Calculated properties

formula	symmetry	case	method	remark	result
AgCuSc₂Te₄	R3m	temperature: 900, bands: hse06, carriers: electrons, doping: 19	strained cells' levels (r²SCAN, without spin-orbit coupling)	-	electron deformation potential 1.4 eV
GeO(SeO₃)	Pnma	-	r²SCAN+D4	-	cell volume per atom 12 Å3/atom
Zn₂SiS₂	Cm	(001) facet	DFT (r2SCAN)	may be polar	E_surf 0.9 J/m2
Li₁₁Nb₁₂O₃₆	P1	-	DFT (r2SCAN)	-	absorption length at 30.4 nm (TDDFT) 12.1 nm; absorption length at 58.4 nm (TDDFT) 8.5 nm; TD-DFT reflectivity R at λ = 30.4 nm 1.22 %; TD-DFT reflectivity R at λ = 58.4 nm 7.6 %
La₃BiO₇	Cmcm	temperature: 900, bands: hse06, carriers: electrons, doping: 19	AMSET without the carriers' screening of phonons (r²SCAN's bands fitted to HSE06's, with spin-orbit coupling)	-	n-type carrier mobility at 900 K computed with AMSET 3 cm²/(V s); AMSET-calculated n-type mobility at 900 K along the axis with the second-highest mobility 2 cm²/(V s); Fröhlich scattering fraction for electrons in the impurity-free crystal at 900 K 99 %; polar optical phonon scattering rate of electrons in the pure crystal at 900 K 767.8 per ps; electron mobility at n = 10¹⁹ cm⁻³ and 900 K (AMSET) 3 cm²/(V s); AMSET n-type conductivity at 900 K for n = 10¹⁹ cm⁻³ 4 S/cm
Li₅B₃C₁₁F₂	P3	-	hybrid DFT (HSE06)	-	cell volume per atom 12 Å3/atom
Mg₂SnGeP₄	I4̄	-	DFT (r2SCAN)	-	magnetization M 0.0 Bohr magnetons per atom
ScTe	P4/nmm	-	r²SCAN+rVV10	-	ΔEf -1.3 eV per atom
FeVO₃	R32	-	r²SCAN+U with independent particles and r²SCAN+U's gap	-	polarization-dependent absorption edge shift 0.00 eV; independent-particle electronic dielectric constant 10.19; linear absorption coefficient at a wavelength of 589 nm 13.20 per μm; theoretical maximum solar cell efficiency for a film 30 nm thick 2.0 %
InPo	Pm3̄m	-	r²SCAN+rVV10	-	elastic shear modulus 6 GPa; E-modulus 17 GPa
K₂Hg₂Sb₂Te₅Se	Pmn2₁	-	DFT (r2SCAN)	-	elastic shear modulus 6 GPa; E-modulus 15 GPa
NiCu₃Ga₄Al₄	R3m	-	DFT (r2SCAN)	-	cell volume per atom 15 Å3/atom
Li₃Mn₃Sn₂	P3̄m1	-	DFT (r2SCAN)	-	elastic shear modulus 35 GPa; E-modulus 85 GPa
CoAl3O6	R3	temperature: 300, grain: 20, mass of: Co, mass: 27.0	Boltzmann equation in r²SCAN+U, with Co's mass set to 27	-	κl,avg (300 K, BTE, r2SCAN+U, mass of one element modified) 37.62 W m-1 K-1; κL along the highest-κL direction with one element's mass modified (BTE, r²SCAN+U, 300 K) 39.40 W m-1 K-1; lattice thermal conductivity along the least conductive direction at room temperature (BTE, r2SCAN+U, atomic mass of one element modified) 36.72 W m-1 K-1; κL,max/κL,min at room temperature with the mass of one element modified (r²SCAN+U, BTE) 1.07; isotopically pure κ_lat at room temperature (orientational average, phonon BTE, r²SCAN+U, mass substitution on one element) 37.67 W m-1 K-1; mean relative phonon linewidth at room temperature (BTE, r2SCAN+U, one element's mass changed) 0.50 %
CuAl₄	Cmmm	-	DFT (r2SCAN)	-	ΔEf 0.0 eV per atom
Co₂GaRh₃S₈	R3̄m	-	r²SCAN+rVV10	-	maximum local magnetic moment 2.17 Bohr magnetons; spontaneous magnetization 0.00 T; magnetic energy difference ΔE = E_other − EFM (lowest-energy other order) -58 meV per magnetic atom